compound & symmetry & system & functional & remark & surface energy σ [J/m²] & measured \\
\hline
CrPtTe4 & P-3m1 & (10-10) surface, 3.4 Å film & PET-OMat-S (machine-learned potential) & - & 0.34 & - \\
(11$\bar{2}$0)-oriented hexagonal SrKCO$_{3}$F surface & P$\bar{6}$m2 & thickness t = 5.2 Å & r2SCAN+D3(BJ)-ATM & - & 0.58 & - \\
(11$\bar{2}$0)-oriented hexagonal FeTe surface & P6$_{3}$/mmc & thickness t = 4.0 Å & PBEsol & - & 0.66 & - \\
(010)-oriented monoclinic ordered Ge$_{0.5}$Si$_{0.5}$O$_{2}$ surface & Pc & thickness t = 21.4 Å & SevenNet-0 (machine-learned potential) & - & 1.41 & - \\
(001)-oriented cubic WGe surface & P2$_{1}$3 & thickness t = 10.0 Å & PBEsol & doubtful: it includes the strain energy of another functional's geometry & 2.01 & - \\
(10$\bar{1}$1)-oriented ε-TaN surface & P$\bar{6}$2m & thickness t = 7.3 Å & PBE & doubtful: it includes the strain energy of another functional's geometry & 2.44 & - \\
(010)-oriented monoclinic Si$_{4}$CGe$_{3}$ surface & Cm & thickness t = 5.5 Å & PBEsol & doubtful: it includes the strain energy of another functional's geometry & 0.99 & - \\
(110)-oriented tetragonal Al$_{4}$NiPtCo$_{2}$ surface & P4/mmm & thickness t = 8.0 Å & PET-OMat-S (machine-learned potential) & - & 1.72 & - \\
ilmenite-type LiNbO3 & R-3 & (0001) surface, 9.2 Å film & MACE-MPA-0 (machine-learned potential) & - & 0.36 & - \\
(110)-oriented cubic BiCoZr surface & F$\bar{4}$3m & thickness t = 4.3 Å & SevenNet-0 (machine-learned potential) & - & 1.07 & - \\
(100)-oriented tetragonal ordered In$_{0.8}$Ga$_{0.2}$Bi surface & I$\bar{4}$m2 & thickness t = 7.2 Å & r2SCAN & doubtful: it includes the strain energy of another functional's geometry & 0.35 & - \\
β-FeB & Pnma & (001) surface, 4.0 Å film & PBE & - & 2.63 & - \\
(10$\bar{1}$0)-oriented rhombohedral ordered Hf$_{0.5}$Zr$_{0.5}$ surface & R$\bar{3}$m & thickness t = 5.5 Å & PET-MAD-S 1.6 (machine-learned potential) & - & 1.78 & - \\
(100)-oriented monoclinic ordered RuGe$_{0.5}$Si$_{0.5}$ surface & P2$_{1}$ & thickness t = 4.8 Å & PBE & - & 1.66 & - \\
(110)-oriented tetragonal GaScAlN$_{3}$ surface & I4mm & thickness t = 6.5 Å & PBEsol & - & 1.08 & - \\
(001)-oriented rock-salt TaC surface & Fm$\bar{3}$m & thickness t = 8.9 Å & MS2 & doubtful: it includes the strain energy of another functional's geometry & 1.78 & TaC (phase not stated): mean surface energy = 1.29 J/m² (1373 K) \\
(001)-oriented orthorhombic InCl surface & Cmcm & thickness t = 13.4 Å & PET-MAD-S 1.6 (machine-learned potential) & - & 0.16 & - \\
(010)-oriented orthorhombic W$_{3}$Ta surface & Cmmm & thickness t = 9.0 Å & PET-OMat-S (machine-learned potential) & - & 3.02 & - \\
(010)-oriented monoclinic ordered Ga$_{0.5}$Al$_{0.5}$N surface & Cm & thickness t = 6.3 Å & PET-OMAD-S (machine-learned potential) & - & 2.06 & - \\
(001)-oriented orthorhombic Mo$_{2}$Ti surface & Fmmm & thickness t = 6.6 Å & PBEsol & - & 2.98 & - \\
(001)-oriented pyrite-type FeSe$_{2}$ surface & - & thickness t = 11.4 Å & revPBE & doubtful: it includes the strain energy of another functional's geometry & 0.70 & - \\
(010)-oriented orthorhombic TiHfN surface & Cmmm & thickness t = 3.7 Å & MACE-MPA-0 (machine-learned potential) & - & 2.23 & - \\
Pt2Si3 & P63/mmc & (0001) surface, 6.1 Å film & LDA & doubtful: it includes the strain energy of another functional's geometry & 1.42 & - \\
Hg & P63/mmc & (11-20) surface, 11.4 Å film & PBEsol & - & 0.30 & - \\
(10$\bar{1}$0)-oriented trigonal Sc$_{2}$YN$_{3}$ surface & P$\bar{3}$m1 & thickness t = 11.3 Å & PET-OMat-S (machine-learned potential) & - & 2.65 & - \\
Cu & Fm-3m & (110) surface, 7.6 Å film & PBEsol & - & 1.90 & Cu (Fm-3m): mean surface energy = 1.73 J/m² \\
(11$\bar{2}$0)-oriented rhombohedral ZrHf$_{2}$CN surface & R3m & thickness t = 4.9 Å & SevenNet-0 (machine-learned potential) & - & 2.15 & - \\
(11$\bar{2}$0)-oriented trigonal SnPb$_{2}$Se$_{3}$ surface & P$\bar{3}$m1 & thickness t = 8.6 Å & vdW-DF-cx & doubtful: it includes the strain energy of another functional's geometry & 0.49 & - \\
(111)-oriented bcc In surface & - & thickness t = 18.7 Å & PBE & doubtful & 0.27 & In (I4/mmm): mean surface energy = 0.63 J/m² (generally measured just below melting point) \\
(110)-oriented tetragonal ordered Sc$_{0.5}$In$_{0.5}$N surface & P4/mmm & thickness t = 9.2 Å & PET-MAD-S 1.6 (machine-learned potential) & - & 1.12 & - \\
PdNiSi2 & P21/m & (110) surface, 8.6 Å film & LDA & doubtful: it includes the strain energy of another functional's geometry & 1.87 & - \\
(11$\bar{2}$0)-oriented trigonal Ge$_{5}$Si$_{2}$C surface & P3m1 & thickness t = 3.8 Å & PBE & doubtful: it includes the strain energy of another functional's geometry & 0.38 & - \\